Calculated properties

formula	space group	case	functional	remark	CBM depth below vacuum [eV]	experiment
GaAlP2	-	(11-20) film, about 8 Å thick ({110} on the underlying cubic axes), with N for the outermost P	DFT (PBE)	-	4.7	-
ScSbSe2Te	R3m, rhombohedral	sheet, 1-layer slab	DFT (r2SCAN)	doubtful	5.1	-
Ga3P2As	Imm2, orthorhombic	(010) slab, film 11.8 angstroms in thickness	SCAN	-	4.1	-
MgCaSi	Pnma, orthorhombic	(001) slab, film 4.1 angstroms in thickness	DFT (PBEsol)	-	2.2	-
ZrSiC2	P6_3mc, hexagonal	(11-20) slab, film 8.2 angstroms in thickness	DFT (PBE)	-	2.7	-
InGaSe2	Pmn21	sheet, 2 layers	PBE+D3	-	4.4	-
3R-MoSe2	R3m	sheet, 4 layers	TPSS	doubtful	4.2	-
BAs	P63/mmc	sheet, 2 layers	rev-vdW-DF2	-	4.8	-
rock-salt NaCl	Fm-3m	(110) surface, 4.0 Å film	DFT (PBEsol)	-	1.9	NaCl (Fm-3m): electron affinity 0.5 eV
alpha-cristobalite SiO2	-	(100) slab, film 7.6 angstroms in thickness	DFT (PBE)	-	2.3	SiO2 (amorphous): electron affinity 0.9 eV (298 K)
bronze-phase TiO2	-	(100) slab, film 5.9 angstroms in thickness	DFT (PBE)	-	4.6	TiO2 (rutile, P42/mnm): electron affinity 4 eV
AgCl	-	(001) film, thickness ≈ 11 Å, Na substituted for the outermost Ag	DFT (PBEsol)	-	3.0	-